Crystal  Symmetry  Method  Result
Sr3Fe2PtO9  P-3m1  r2SCAN+U  electrons per atom (filled shells, Fe 3d) 5.6; band centre from the Fermi level (filled shells, Fe 3d) -6.11 eV; electrons per atom (filled shells, Pt 5d) 7.3; band centre from the Fermi level (filled shells, Pt 5d) -4.73 eV; electrons per atom (filled shells, O 2p) 5.1; band centre from the Fermi level (filled shells, O 2p) -2.91 eV
La2Au4ZnAl3  P-4m2  r2SCAN meta-GGA  shear modulus 32.5 GPa; Young's modulus 88.1 GPa; Poisson ratio 0.35; density 9.68 g/cm³; hydrostatic bulk modulus 101 GPa; universal anisotropy index 0.51
Ca$_{2}$GdSbO$_{6}$  Pc  r2SCAN meta-GGA  volume 13.2 Å³/atom
LiFe$_{2}$Cl$_{6}$  C2  HSE06 hybrid DFT  calculated band gap 1.89 eV
Ba$_{3}$PaO$_{6}$  R$\bar{3}$  r2SCAN meta-GGA  plasma frequency 0.40 eV; rms Fermi velocity 0.51 ×10⁵ m/s; resistivity times mean free path 166 ×10⁻¹⁶ Ω m²; lowest plasma frequency 0.39 eV; highest plasma frequency 0.40 eV; resistivity times mean free path along best axis 160 ×10⁻¹⁶ Ω m²
Li$_{5}$Pt$_{2}$Si  P$\bar{4}$m2  r2SCAN meta-GGA  calculated band gap 0.00 eV
Rb$_{4}$OCl  C2/c  r2SCAN+rVV10  states at the Fermi level 0.25 per eV per atom
Ca$_{2}$YAgS$_{4}$  P2/m  r2SCAN meta-GGA  mean electron effective mass 0.52 m_e
Ca3MgSn2  Ibam  r2SCAN meta-GGA  mean Bader charge (Ca) 1.33 e; mean Bader charge (Mg) 1.37 e; mean Bader charge (Sn) -2.69 e
Ca$_{2}$ZnO$_{2}$Br$_{2}$  I4/mmm  r2SCAN+rVV10  electron mass (in the ab plane) 0.77 m_e; electron mass (along c) 0.75 m_e
RbRuCl6  R-3m  r2SCAN + SOC  magnetic anisotropy constant 0.32 MJ/m³; magnetic anisotropy energy 0.43 meV per magnetic atom
RbHgRhF$_{6}$  P312  r2SCAN meta-GGA  mean Bader basin volume (Rb) 27.4 Å³; mean Bader basin volume (Hg) 20.1 Å³; mean Bader basin volume (Rh) 12.0 Å³; mean Bader basin volume (F) 15.9 Å³